First-principles data

AM05 run on Bi₂SnGa (Fm-3m, No. 225) finished: enthalpy of formation = 0.1 eV atom⁻¹
HSE06 run on HfNF (R-3m, No. 166) finished: enthalpy of formation = -2.6 eV atom⁻¹
PBEsol run on Sr2ZrPbO6 (P21/c) finished: enthalpy of formation = -2.6 eV atom⁻¹
LAK run on ordered Sc₀.₂Al₀.₈N (Immm, No. 71) finished: enthalpy of formation = -1.4 eV atom⁻¹